Calculations on CaNbO$_2$N in Cc with a switching path (energies and Berry phases in r²SCAN) yield an ideal switching field of 8.3 MV/cm.
With a switching path (energies and Berry phases in r²SCAN), we obtain for AlSnF$_5$ in P2$_1$ an ideal switching field of 43.4 MV/cm.